At the ωB97X-D3(BJ) level, the gas-phase protonolysis WO$_{2}$Cl$_{2}$ + CH$_{3}$C(O)OH → WO$_{2}$(CH$_{3}$C(O)O)Cl + HCl shows a W-O bond length in the first product (bond formed by the reaction) of 2.11 Å, a MBO of the newly formed W–O bond in product 1 of 1.08, a W Hirshfeld charge (first product) of 0.80 e, a length of the new hydrogen–chlorine bond in the second reaction product of 1.28 Å and a BO_Mayer(H–Cl) of the new bond in product 2 of 0.99.